Calculated properties

LiCdGa2 in P2/m, neutral Ga-on-Cd antisite (site 2 of 2), 24-atom cell, from the pure elements
functional: GGA-PBE
remark: doubtful: it includes the strain energy of another functional's geometry
formation energy: -0.04 eV

Ag3In2BiO6 in C2/m, neutral interstitial Bi, pure-element reservoirs, 36-atom supercell
functional: SevenNet-l3i5 (machine-learned potential)
formation energy: 1.80 eV

alpha-ditantalum carbide, neutral interstitial C, -1.5% biaxial (0001) strain, 27-atom supercell, C-rich conditions
functional: GGA-PBE
remark: doubtful: it includes the strain energy of another functional's geometry
formation energy: -0.44 eV

Li2TaNbO6 in R3, neutral Li antisite on the Nb site, pure-element reservoirs, 40-atom supercell
functional: PET-OMat-S (machine-learned potential)
formation energy: 11.21 eV

CaMgAsBr in Pmm2, neutral Mg monovacancy, pure-element reservoirs, 32-atom supercell
functional: LDA
remark: doubtful: it includes the strain energy of another functional's geometry
formation energy: 3.13 eV

GaAl3N4 in C222, neutral N monovacancy (next to 2 Al and 2 Ga), biaxial ε∥ = -2.4% in (110) ({100} in cubic indices), 32 atoms/cell, μi from the pure elements
functional: LDA
remark: doubtful: it includes the strain energy of another functional's geometry
formation energy: 4.99 eV

CuAu-ordered Ga2SbAs, neutral As antisite on the Ga site, pure-element reservoirs, 32-atom supercell
functional: PET-OMat-S (machine-learned potential)
formation energy: 1.39 eV

InGaS2 in P-6m2, neutral In monovacancy, pure-element reservoirs, 32-atom supercell
functional: r²SCAN+D3(BJ)
remark: doubtful
formation energy: 3.37 eV

TiNi5 in F-43m, neutral Ti monovacancy, supercell size: 24 atoms, chemical potential limit: Ni-rich
functional: LDA
formation energy: 3.74 eV

disodium molybdate in Fd-3m, neutral Na monovacancy, pure-element reservoirs, 28-atom supercell
functional: r²SCAN
formation energy: 5.57 eV

CdZnSSe in Cm, neutral interstitial Cd, pure-element reservoirs, 36-atom supercell
functional: PET-OMAD-S (machine-learned potential)
formation energy: 2.20 eV

hafnium silicon telluride in P4/nmm, neutral Te antisite on the Si site, pure-element reservoirs, 24-atom supercell
functional: PET-OMAD-S (machine-learned potential)
remark: doubtful: it includes the strain energy of another functional's geometry
formation energy: 0.74 eV